First-principles data

Ga (space group Cmce), (110) surface by r²SCAN+rVV10 -> work function 4.43 eV [measured: Ga (Cmce): work function 4.4 eV (polycrystal)]
NdGaSb<sub>2</sub> (space group I-42d) by HSE06 hybrid DFT (remark: 4f moments left out) -> net magnetic moment 0.00 μB per atom
Sc2ZrO (space group Cmmm), (100) surface by RPBE -> adsorption energy of H by RPBE -1.02 eV
Ca2Pd3Ge (space group R-3m), (20-25) surface by r2SCAN meta-GGA -> surface energy 1.03 J/m²